compound	symmetry	case	functional	remark	work function [eV]
AlAg2Ti	P4/mmm	(110) slab, 8.4 Å thick layer	r2SCAN	-	4.26
V5Pd	C2/m	(100) surface, 13.3 Å film	HSE06	-	3.97
GaNiPt4	Cmmm	(010) slab, 11.1 Å thick layer	PBEsol	-	5.66
Pd2Au2Ag3	C2/m	(110) surface, 11.0 Å film	PBEsol	-	4.88
SnWF5	C2/c	(100) slab, 8.4 Å thick layer	TASK	-	3.75
SnGa8	I4/mmm	(110) slab, 12.3 Å thick layer	HLE17	-	4.78
AuRhFe2	-	film, in (100) orientation,, ~8 Å slab cut parallel to the {110} planes of the tetragonal parent structure	PBEsol	-	4.86
Ti6In2N	Fm-3m	(111) surface, 19.1 Å film	vdW-DF-cx	-	4.16
Zn2V3N	P4132	(001) slab, 8.1 Å thick layer	HSE06	doubtful: the k-mesh, or the interpolation on it, may be too coarse	4.05
CoO2	-	Pd substituting for Co in a sheet, 1 in 12	PBEsol	-	7.52
TaHfCN	P3m1	(11-20) slab, 9.3 Å thick layer	HSE06	-	3.88
Zn4CaSr5	P4/mmm	(110) slab, 5.4 Å thick layer	r2SCAN	-	2.64
MgIrZn	I4mm	(110) surface, 17.8 Å film	PBEsol	-	4.42
Cu2STe	P4mm	free-standing 2D crystal, layer number N = 1	r2SCAN+D3(BJ)	doubtful	6.31
TiNiZnIn	F-43m	(110) surface, 6.6 Å film	MVS	-	4.61
GaCuPdIr	F-43m	(110) slab, 6.3 Å thick layer	r2SCAN+SOC	-	4.98